## TiSiC$_{2}$ in R3m
PET-OMat-S (machine-learned potential) results
E$_{f}$: -0.1 eV/atom